Simulation summary

Calculations on the (100) surface of Al2BP2As in I-4m2 (3.6 Å film) with HSE06@PBE yield a CBM depth below vacuum of 3.12 eV.
Calculations on a neutral Bi vacancy (5-fold site) in Sr2Pd4GeBi3 in P-4m2 (30-atom cell, from the pure elements) with r2SCAN yield a defect formation energy of 1.88 eV.
With HSE06, we obtain for ZnNdAsO (1 0 1) in P4/nmm (3.6 Å film) a maximum local spin moment of 2.838 μ_B.
Calculations on InRu4Hf5 (1 1 0) in P4/mmm (9.0 Å film) with PBEsol yield a N(E) within ~0.2 eV of E_F of 0.630 states/eV per atom.
Calculations on the point defect Cd_{Y} (site 2 of 2) in YSi3 in I4/mmm (1 in 8) with r²SCAN+D3(BJ) (remark: doubtful) yield a N(E) within ~0.4 eV of E_F of 0.343 states/eV per atom.
With r²SCAN+D3(BJ), we obtain for PtRhLa2P2 (11-20) in P-6m2 (8.3 Å film) a N(E) within ~0.2 eV of E_F of 0.545 states/eV per atom.
Calculations on the point defect In_{Pd} in Zn3Pd2PtZr3 in P31m (1 in 6) with r2SCAN yield a N(E) within ~0.4 eV of E_F of 0.621 states/eV per atom.
With LDA, we obtain for the point defect Ge_{Sb} in InMg2SbN4 in Pmn21 (1 in 4) (remark: doubtful: the moment doesn't fit the electron count, so bands are partly filled on this k-mesh) a calculated widest band gap in the vicinity of the Fermi level of 1.168 eV and a calculated occupied-unoccupied gap of 0.000 eV.
With PBEsol, we obtain for Pd5Au2Ag in Pbam a N(E) within ~0.4 eV of E_F of 1.126 states/eV per atom.
Calculations on the (100) surface of Zr3B4 in Immm (8.0 Å film) with PBEsol yield a surface formation energy of 3.08 J m⁻².
With HSE06, we obtain for the point defect V_{O}^{0} in InSb2O4Br in P4/mmm (32-atom cell, from the pure elements) (remark: doubtful: it includes the strain energy of another functional's geometry) a defect formation energy of 4.25 eV.
With r²SCAN+D3(BJ)-ATM, we obtain for ordered Cu2GeSe0.5S2.5 in P1 an average electron effective mass of 0.11 m_e.